Task: estimate the PBE result for SnMo2TaSe3S5 (P3m1) (remark: doubtful: it includes the strain energy of another functional's geometry).
Answer: E_f -0.58 eV per atom

Task: estimate the r2SCAN result for Sn2Si3Ge3C2 (P3m1) (remark: doubtful: it includes the strain energy of another functional's geometry).
Answer: E_f 0.44 eV per atom

Task: estimate the PBEsol result for L12 TiPt3 (Pm-3m).
Answer: E_f -0.89 eV per atom

Task: estimate the PET-OMat-S (machine-learned potential) result for NbVN2 (P-6).
Answer: E_f -1.03 eV per atom

Q: What does LDA give for 1T-niobium diselenide (remark: doubtful: it includes the strain energy of another functional's geometry)?
A: The E_f is -0.87 eV per atom.

Task: estimate the WC result for Al4As3Sb (Cm) (remark: doubtful: it includes the strain energy of another functional's geometry).
Answer: E_f -0.35 eV per atom

Task: estimate the LDA result for GeBiSbTe4 (R3m) (remark: doubtful: it includes the strain energy of another functional's geometry).
Answer: E_f -0.07 eV per atom

Q: What does revTPSS give for hexagonal yttrium oxide (P-3m1) (remark: doubtful: it includes the strain energy of another functional's geometry)?
A: The E_f is -3.59 eV per atom.
When Y2O3 (Ia-3) is measured, the formation enthalpy is -1905.3 kJ/mol (298 K).

Task: estimate the PBE result for WC-type TaC (P-6m2) (remark: doubtful: it includes the strain energy of another functional's geometry).
Answer: E_f -0.22 eV per atom
Experimentally, TaC (Fm-3m) has a formation enthalpy of -34.1 kcal/mol, or -0.739 eV/atom (298.15 K).

Q: What does MACE-MPA-0 (machine-learned potential) give for MnFe2Co (Imma)?
A: The E_f is 0.02 eV per atom.

Q: What does PET-OMAD-S+D3(BJ) (machine-learned potential) give for InGa4Sb5 (indium gallium antimonide) (R3m)?
A: The E_f is -0.04 eV per atom.

Q: What does PET-MAD-S 1.6 (machine-learned potential) give for alpha-GeSe (Pnma) (remark: doubtful: it includes the strain energy of another functional's geometry)?
A: The E_f is -0.18 eV per atom.
As measured, it has a formation enthalpy of -50.3 kJ/mol (298.15 K).

Task: estimate the PET-OMat-S+D3(BJ) (machine-learned potential) result for LiAg3Cl4 (C2/m).
Answer: E_f -0.96 eV per atom

Q: What does PET-MAD-S 1.6 (machine-learned potential) give for Sn2Ge2Te3Se (Pm) (remark: doubtful: it includes the strain energy of another functional's geometry)?
A: The E_f is -0.16 eV per atom.

Task: estimate the PBE+D3 result for ZnLi2Ge2O6 (P2).
Answer: E_f -1.74 eV per atom

Task: estimate the SevenNet-0 (machine-learned potential) result for NiAl (C2/m).
Answer: E_f -0.53 eV per atom
When NiAl (CsCl type, Pm-3m) is measured, the formation enthalpy is -28.3 kcal/mol (298 K).

Task: estimate the LDA result for Al3B3N3Sb2P (P-62m) (remark: doubtful: it includes the strain energy of another functional's geometry).
Answer: E_f -0.15 eV per atom

Task: estimate the LDA result for AgGaBr4 (silver gallium bromide) (Cmcm).
Answer: E_f -0.92 eV per atom

Task: estimate the r²SCAN+D3(BJ) result for Lu2SO2 (Ima2) (remark: doubtful: it includes the strain energy of another functional's geometry).
Answer: E_f -3.34 eV per atom

Task: estimate the rev-vdW-DF2 result for W2ReS6 (tungsten rhenium sulfide) (Cm).
Answer: E_f -0.85 eV per atom

Task: estimate the RPBE result for In2Sc3AlN6 (Cm) (remark: doubtful: it includes the strain energy of another functional's geometry).
Answer: E_f -0.83 eV per atom

Task: estimate the PBEsol result for MnFeNi2 (I-4m2) (remark: doubtful: it includes the strain energy of another functional's geometry).
Answer: E_f 0.06 eV per atom

Q: What does PBEsol give for Al3GaSb2As2 (Amm2)?
A: The E_f is -0.22 eV per atom.

Task: estimate the LDA result for GaAlIn4P4As2 (C222).
Answer: E_f -0.29 eV per atom

Q: What does PET-OMat-S (machine-learned potential) give for Sc2Co2SnSi (scandium cobalt tin silicide) (Fmm2)?
A: The E_f is -0.29 eV per atom.

Task: estimate the PBE result for Zr2W3Ti3Si8 (Pmm2).
Answer: E_f -0.32 eV per atom

Task: estimate the PBE result for Ge2As2O (Cmc2_1) (remark: doubtful: it includes the strain energy of another functional's geometry).
Answer: E_f -0.36 eV per atom

Q: What does r2SCAN give for GaAlN2 (gallium aluminum nitride) (P3m1)?
A: The E_f is -1.14 eV per atom.

Task: estimate the PBEsol result for In2AlGaO6 (R3).
Answer: E_f -1.98 eV per atom

Q: What does rev-vdW-DF2 give for a two-dimensional (2D) nanosheet of CuSnO2 (copper tin oxide) (P4mm) (1 layer thick)?
A: The E_f is -0.90 eV per atom.

Task: estimate the WC result for TiMoN2 (titanium molybdenum nitride) (P3m1) (remark: doubtful: it includes the strain energy of another functional's geometry).
Answer: E_f -1.35 eV per atom

Q: What does PET-OMat-S+D3(BJ) (machine-learned potential) give for a two-dimensional (2D) nanosheet of BiSb5Se3Te6 (Cm) (1 layer thick)?
A: The E_f is -0.14 eV per atom.